Mg3HfZr2N6 (magnesium hafnium zirconium nitride) in C2/m, #12 by r²SCAN -> mean distance from Hf to its 6 nearest neighbours 2.199 Å, mean distance from Zr to its 6 nearest neighbours 2.220 Å
HfZrMo2O10 (hafnium zirconium molybdenum oxide) in P-1, #2 by r²SCAN -> mean distance from Hf to its 6 nearest neighbours 2.085 Å
TiHf2TaSe8 (titanium hafnium tantalum selenide) in P2/m, #10 by r2SCAN+D3(BJ) -> mean distance from Hf to its 6 nearest neighbours 2.643 Å
ordered Hf2.5Zr0.5Se4 in P1, #1 by r²SCAN -> mean distance from Hf to its 6 nearest neighbours 2.721 Å
Sc2Hf3Zr3N8 (scandium hafnium zirconium nitride) in Fmmm, #69 by r²SCAN -> mean distance from Hf to its 6 nearest neighbours 2.256 Å
Hf4ZrSSe9 in Cm, #8 by r2SCAN+D3(BJ) -> mean distance from Hf to its 6 nearest neighbours 2.656 Å, mean distance from Zr to its 6 nearest neighbours 2.648 Å
Hf2ZrNi4Ge2Si2 in Imm2, #44 by r²SCAN -> mean distance from Hf to its 6 nearest neighbours 2.743 Å
HfZrTaTiO8 in P2 by r²SCAN -> mean distance from Hf to its 6 nearest neighbours 2.067 Å, mean distance from Zr to its 6 nearest neighbours 2.088 Å